First-principles data

At the r²SCAN level, Mg2Cd3S5 (R3m) (-0.75% biaxial strain in the (0001) plane) shows a static k value of 7.7. According to GGA-PBEsol, In$_{2}$Ga$_{4}$AlP$_{7}$ (Imm2, orthorhombic) (remark: doubtful) has a static k value of 12.8. According to r²SCAN, Cs$_{5}$CuSb$_{2}$ (R-3m, rhombohedral) has a static k value of 14.0. According to r²SCAN, NaZnBN2 (I-4m2) has a static k value of 10.3. According to r²SCAN, Na$_{3}$GaI$_{4}$ (I4/mmm, tetragonal) has a static k value of 16.0. At the GGA-PBEsol level, InGaPoSe2 (Cc) (remark: doubtful) shows a static k value of 11.5. According to GAM, BaMgTl$_{2}$Cl$_{6}$ (R-3, rhombohedral) has a static k value of 12.5. According to r²SCAN, CdZn3SeTeS2 (Pmm2) (remark: doubtful) has a static k value of 9.8. At the GGA-PBEsol level, tetragonal PbTiO$_{3}$ (remark: doubtful: two programs disagree under PBEsol) shows a static k value of 62.1. When it is measured, the static permittivity is 200 (perovskite, approximate value). At the r²SCAN+D3(BJ)-ATM level, alpha-V$_{2}$O$_{5}$ (Pmmn, orthorhombic) (+1.5% shear strain between [010] and [100]) shows a static k value of 17.3. Measurements on unstrained V2O5 (Pmmn) find a static permittivity of 13.84. According to GGA-PBEsol, Rb$_{2}$SrPb$_{2}$Se$_{4}$ (C2/m, monoclinic) (remark: doubtful) has a static k value of 13.1. At the GGA-PBEsol level, Cd$_{2}$Zr$_{3}$O$_{8}$ (C2/m, monoclinic) shows a static k value of 19.1.